First-principles data

Within HSE06-D3//r2SCAN+rVV10, HfCp(NMe2)3 adsorbed on bare amorphous InGaZnO4 (molecular adsorption, coverage 0.86 nm⁻²) (remark: not checked against measurements; one small patch, and a learned potential made the glass) is found to have an adsorption energy (negative if bound) of -3.53 eV. Within ωB97X-D3(BJ), gaseous MoOI2⁻ (doublet, anion of: diiodooxomolybdenum) is found to have a Mo-O distance of 1.650 Å, a Mo-I distance (center to ligand) of 2.657 Å, a I-Mo-I angle of 125 degrees and a I-Mo-O angle of 117 degrees. the conversion of adsorbed CH2CHCCH2 and adsorbed oxygen into adsorbed CH2CCHCH and adsorbed OH on Ru(10-15) was studied in RPBE//rev-vdW-DF2, where its activation barrier from the separately adsorbed reactants equals 1.84 eV. Within r2SCAN+rVV10, the band of the Ge-Cl stretch of Cl bonded to Ge (one mode per cell) at the reacting site before the step GeH4(g) + Cl* → GeH3* + HCl(g) (at a surface Ge atom next to Si) on Cl-capped (001) face of silicon with 2×1 periodicity (in-plane cell area of 2.4 nm²) is found to have a harmonic wavenumber of 399 cm-1. Within rev-vdW-DF2, the band of the bend of OH bonded to Si (3 modes per cell) at the reacting site before the step O-HfCl3* + N2H4 → O-HfCl2(NHNH2)* + HCl (earlier: HfCl4 binds at O-H and loses Cl as HCl) on α-cristobalite SiO2(101) slab bearing 4.9 single silanols (≡Si-OH) per square nanometer of surface (in-plane cell area of 1.6 nm²) (remark: not checked against measurements) is found to have an infrared intensity (per cell, field normal to the surface) of 110 km/mol. the ZrHCl2⁻ + Cl dissociation channel of electron attachment to an isolated ZrHCl3 molecule was studied in CCSD(T)//ωB97X-D3(BJ) (remark: not checked against measurements; a ground state's spin is unsure), where its thermochemical threshold energy at 0 K equals 3.82 eV. Within transition-state theory on rev-vdW-DF2//r2SCAN+rVV10, the reaction O-H* + Hf(NMe2)4 → O-Hf(NMe2)3* + HNMe2 (Hf(NMe2)4 = tetrakis(dimethylamido)hafnium) at a full inhibitor layer of ethanol (bound by EtOH + OH* → C2H5O* + H2O; 3.4 per nm²) on amorphous MoO3 with 4.1 OH/nm² (model of the native oxide on Mo) (1.46 nm² supercell, gas pressure 10 Pa) (remark: not checked against measurements; a structure isn't fully relaxed; from a constrained structure, not a true saddle; may be too low, as electrons probably enter the slab's coarsely sampled conduction band; one patch of a glass that a learned potential made; with estimated vibrations) is found to have a log10 of the net rate per site in s⁻¹, ignoring competing reactions (150 °C) of 3.9, a log10 of the net rate per site in s⁻¹, ignoring competing reactions (250 °C) of 2.8 and a log10 of the net rate per site in s⁻¹, ignoring competing reactions (350 °C) of 1.8. Within HSE06 on r2SCAN geometries, a Ga atom (bonded to 4 O; 2.69 Å from the defect) at an O vacancy (charge +2; the missing O was bonded to 3 Ga; nearest metals Ga at 2.1 Å, Ga at 2.1 Å, Ga at 2.3 Å, Ga at 2.7 Å and Ga at 3.1 Å) in amorphous Ga2O3 (remark: such values missed their lab check; a learned potential made the glass) is found to have a quadrupole coupling C_Q of ⁷¹Ga of 15.2 MHz. hexagonal niobium diboride was studied in r2SCAN + Boltzmann transport (remark: this method missed its lab check), where its phonon-limited resistivity at 673 K (along a) equals 26.2 μΩ cm, its phonon-limited resistivity at 673 K (along c) equals 25.6 μΩ cm and its phonon-limited resistivity at 673 K (averaged over directions) equals 26.0 μΩ cm. A free-standing 1.73 nm diameter [100] nanowire of Al3Sc [Pm-3m] (56 atoms per repeat, as Al42Sc14) was studied in DFT-r2SCAN, where its mean change in bond length on relaxing from the ideal cut equals -0.5 % and its largest distance between nuclei across the wire equals 16.3 Å. the reaction GeCl2(OH)(g) + e⁻ → GeCl2⁻(g) + OH(g) was studied in B2GP-PLYP-D3(BJ)//ωB97X-D3(BJ) (remark: not checked against measurements), where its thermochemical threshold energy at 0 K equals 0.79 eV. gaseous Zn(dmp)2 (dmp: 3-dimethylaminopropyl) was studied in PBE0-D3(BJ), where its Zn-C distance (centre to ligand) equals 1.984 Å, its Zn-N distance (centre to ligand) equals 2.370 Å, its intrinsic atomic orbital charge on the central Zn equals 1.24 e and its Bader charge on the central Zn equals 0.87 e.